Computed values

Formula  Space group  Method  Intraband plasma frequency [eV]  r.m.s. Fermi speed [×10⁵ m/s]  Interconnect figure of merit ρλ [×10⁻¹⁶ Ω m²]  min. plasma freq. [eV]  ħω_p (max) [eV]  ρλ along the most favorable axis [×10⁻¹⁶ Ω m²]
NiScPa2S5  Cmc2_1, no. 36  r²SCAN  1.47  1.87  46.3  0.58  2.19  21.9
Mg8Au2In  C2/m  r²SCAN  5.58  8.09  13.8  4.78  6.10  12.0
Ba3LaS4  P2/c, no. 13  r²SCAN+rVV10  2.93  5.91  34.8  2.82  3.12  31.0
Ac3OsBr3  P21/m  r²SCAN+rVV10  0.49  2.55  590  0.19  0.79  238